{"formula": "Co4AsSb3", "sg": "Pmm2, #25", "xc": "r2SCAN+rVV10", "mean density of states in a window of roughly ±0.4 eV centred on E_F [states/eV per atom]": 0.644}
{"formula": "Zn6SSe5", "sg": "Pmm2, #25", "case": "neutral point defect Vac_Se (site 1 of 3), 24-atom cell, chemical potentials of the pure elements", "xc": "DFT-PBEsol", "E_f [eV]": 3.6}
{"formula": "CsICl6", "sg": "R-3m, #166", "case": "(11-20) face, 15.0 Å slab", "xc": "DFT-PBEsol", "surface energy [J/m2]": 0.0}
{"formula": "Zn5PtY6", "sg": "Cmmm, #65", "case": "(010) face, 14.9 Å slab", "xc": "DFT-HSE06", "work function [eV]": 3.6}
{"formula": "Ni2P2O7", "sg": "C2/m, #12", "case": "(110) face, 5.0 Å slab", "xc": "DFT-r2SCAN", "remark": "not the ground state", "electron affinity (EA) [eV]": 5.2}
{"formula": "Ga4ZnMgO8", "sg": "R3m, #160", "case": "point defect Al_Ga (4-fold site), substitution level 1/16", "experiment": "undoped Zn0.5Mg0.5Ga2O4 (alloy, spinel, Fd-3m): optical gap 4.75 eV (single crystal, pseudo-direct, optical absorption)", "xc": "DFT-HSE06", "theoretical largest gap near E_F [eV]": 4.130, "theoretical HOMO-LUMO energy gap ΔE_HL [eV]": 4.130}
{"formula": "Al3InB2P6", "sg": "P1, #1", "case": "neutral point defect Vac_P (site 1 of 6), 24-atom cell, chemical potentials of the pure elements", "xc": "DFT-HSE06", "remark": "doubtful: it includes the strain energy of another functional's geometry", "E_f [eV]": 4.0}
{"formula": "Sc8HfGe3N3", "sg": "Cm, #8", "case": "dopants far apart", "xc": "DFT-PBEsol", "mean density of states in a window of roughly ±0.4 eV centred on E_F [states/eV per atom]": 0.663}